With PBE, we obtain for NiPdAgSn (space group P4/nmm) (1 + 1 superlattice) (remark: doubtful: it includes the strain energy of another functional's geometry) a ΔHf of -0.18 eV per atom.
Calculations on SnCdS2 (space group R-3m) with PET-OMat-S (machine-learned potential) yield a ΔHf of -0.45 eV per atom.
Calculations on a sheet of MoS2 with PBE+D3(BJ) yield a ΔHf of -0.93 eV per atom.
With PBE, we obtain for Zr4CN3 (space group #12) a ΔHf of -1.75 eV per atom.
Calculations on SnSiO4 (space group P-421m) with MACE-MPA-0+D3(BJ) (machine-learned potential) yield a ΔHf of -2.31 eV per atom.
Calculations on HfWC (space group #156) with r2SCAN (remark: doubtful: it includes the strain energy of another functional's geometry) yield a ΔHf of -0.49 eV per atom.
With r2SCAN, we obtain for Fe4Sb2TeSe (space group #187) (1 + 1 superlattice) (remark: doubtful: it includes the strain energy of another functional's geometry) a ΔHf of 0.17 eV per atom.
Calculations on Ga3AlN2SbP (space group #8) (1 + 1 superlattice) with PBEsol yield a ΔHf of -0.19 eV per atom.
With PBE+D3(BJ), we obtain for WSSe (space group Cm) a ΔHf of -0.75 eV per atom.
Calculations on InGaAl2AsP2Sb (space group #6) (3 + 3 superlattice) with PBEsol yield a ΔHf of -0.26 eV per atom.
Calculations on C15 HfNi2 (space group Fd-3m) with PBE yield a ΔHf of -0.48 eV per atom.
Calculations on a sheet of ordered GaSe0.5S0.5 with PBEsol+D3 yield a ΔHf of -0.60 eV per atom.